amorphous B43Si32Zn25 oxide; r2SCAN (remark: a learned potential made the glass); static dielectric constant: 5.61
amorphous N55Si30B15 at 2.791 g/cm³; r2SCAN (remark: a learned potential made the glass); static dielectric constant: 7.98
amorphous Si62B23Na15 oxide; r2SCAN (remark: a learned potential made the glass); static dielectric constant: 4.54
melt-quenched amorphous Si₀.₇₂Y₀.₂₃Al₀.₀₅O₀.₈₇N₀.₆₆; r2SCAN (remark: a learned potential made the glass); static dielectric constant: 9.79